Computed values

Within LAK, SrPb2SnTe3S in #6 (uniaxial strain ∥ [100]: +1%) is found to have a hole eff. mass (directional harmonic avg.) of 0.151 m₀. BiGaO2S in P4mm was studied in PBEsol, where its hole eff. mass (directional harmonic avg.) equals 0.689 m₀, its isotropic shear modulus μ (Hill approximation) equals 44.53 GPa, its modulus of elasticity (Hill average) equals 117.2 GPa, its C11 equals 180.8 GPa and its C12 equals 121.2 GPa. Within r2SCAN, Sr2SiS4 in #11 (remark: doubtful) is found to have a hole eff. mass (directional harmonic avg.) of 0.950 m₀. Within PBEsol, Sr2TeSe2 in I4/mmm is found to have a hole eff. mass (directional harmonic avg.) of 0.514 m₀. Within r2SCAN+D3(BJ)-ATM, C6H6In2F2O4 in P-1 (at 1 GPa) (remark: doubtful) is found to have a hole eff. mass (directional harmonic avg.) of 3.182 m₀. Cs4HgP2 in #166 was studied in LDA, where its hole eff. mass (directional harmonic avg.) equals 1.123 m₀. carbon dioxide-III in #64 was studied in PBEsol+D3, where its hole eff. mass (directional harmonic avg.) equals 3.327 m₀. Within HSE06+D3, W3S2Se4 in #156 (uniaxial strain ∥ [11-20]: +0.5%) (remark: doubtful) is found to have a hole eff. mass (directional harmonic avg.) of 0.809 m₀. C8H8I4 in P21/c was studied in r2SCAN+rVV10+SOC, where its hole eff. mass (directional harmonic avg.) equals 1.315 m₀. pseudobrookite-type aluminum titanate (uniaxial strain ∥ [001]: +2%) was studied in PBEsol, where its hole eff. mass (directional harmonic avg.) equals 1.068 m₀, its E(ε) − E(0) equals 2.636 meV atom⁻¹ and its σ (uniaxial, tension positive) equals 4.236 GPa. Within r2SCAN, Ag2ZnSiS4 in Pc (+1.5% uniaxial strain along [001], other dimensions held) is found to have a hole eff. mass (directional harmonic avg.) of 0.937 m₀, an E(ε) − E(0) of 1.271 meV atom⁻¹ and a σ (uniaxial, tension positive) of 1.397 GPa. Within N12, Ca4Hf3O10 in #139 is found to have a hole eff. mass (directional harmonic avg.) of 1.426 m₀. Within MGGAC, MgAgCl3 in #148 (remark: doubtful) is found to have a hole eff. mass (directional harmonic avg.) of 3.251 m₀. Within BLYP+D3, Cd3MgS2Te2 in #25 (+0.8% biaxial strain parallel to (100)) is found to have a hole eff. mass (directional harmonic avg.) of 0.284 m₀, an E(ε) − E(0) of 0.806 meV atom⁻¹ and a mean in-plane normal stress in the tension-positive convention of 0.558 GPa. Within LDA, tetragonal SiS2 in I-42d (at 1.5 GPa) is found to have a hole eff. mass (directional harmonic avg.) of 1.012 m₀. SrHOCl in #186 (+2.25% biaxial strain parallel to (11-20)) was studied in mBJ (remark: doubtful), where its hole eff. mass (directional harmonic avg.) equals 3.073 m₀. Within vdW-DF-cx, NaHCl2 in #58 (uniaxial strain ∥ [010]: +1.5%) (remark: doubtful) is found to have a hole eff. mass (directional harmonic avg.) of 1.984 m₀. Within PBEsol, CsSbH in #12 (remark: doubtful: the gap is so narrow that the bands may be inverted) is found to have a hole eff. mass (directional harmonic avg.) of 0.366 m₀. Within PBEsol, 3C-aluminum nitride (remark: doubtful) is found to have a hole eff. mass (directional harmonic avg.) of 0.649 m₀. Within LDA, BiSBr (bismuth sulfobromide) in #62 (in the unit cell of BiSI) (remark: doubtful) is found to have a hole eff. mass (directional harmonic avg.) of 1.194 m₀. SrTiF6 (strontium hexafluorotitanate) in #166 was studied in LDA, where its hole eff. mass (directional harmonic avg.) equals 2.793 m₀, its isotropic shear modulus μ (Hill approximation) equals 37.79 GPa, its modulus of elasticity (Hill average) equals 100.1 GPa, its C11 equals 153.3 GPa and its C12 equals 79.24 GPa. Ag2GeS2Te in #36 was studied in r2SCAN, where its hole eff. mass (directional harmonic avg.) equals 0.231 m₀. Within r2SCAN, Mg4ZnSeTe4 in #160 is found to have a hole eff. mass (directional harmonic avg.) of 0.420 m₀. PbZnSe2 in #122 was studied in optPBE-vdW, where its hole eff. mass (directional harmonic avg.) equals 0.980 m₀.